Simulation summary

| Formula | Case | Theory | Remark | Minimum incident He ion energy to reach the recoil threshold [eV] | Minimum incident Ne ion energy to reach the recoil threshold [eV] | Minimum incident Ar ion energy to reach the recoil threshold [eV] | Minimum incident Kr ion energy to reach the recoil threshold [eV] | Minimum incident Xe ion energy to reach the recoil threshold [eV] | Knock-on threshold (incident electron energy) [keV] |
|---|---|---|---|---|---|---|---|---|---|
| slab of Si(100)-(2×1) with each dimer atom capped by one H and 0.8 caps per nm² subsequently exchanged for Cl | recoil ejection of Cl from the surface, 1.18 nm² slab at 0 K, outermost Cl launched along the outward normal, 1 bond to substrate Si | r2SCAN molecular dynamics | this method missed its lab check on differences between elements' cohesive energies; from the kinematics of one elastic head-on hit from behind, so not a sputtering threshold | 13.5 | 5.33 | 4.95 | 5.90 | 7.36 | 74.2 |